Calculated properties

We ran HSE06 on interstitial Li in α-quartz SiO2 in P3221 (charge 0, spin 1/2, about C1 symmetry, nucleus: O with 2 Si at 1.61 to 1.63 Å, 3.29 Å from the atom with the most spin) (remark: this charge is never the stable one; its structure isn't quite that of the measured centre) and found that its local p-channel spin population (PAW-sphere projection) is 0.008 electrons.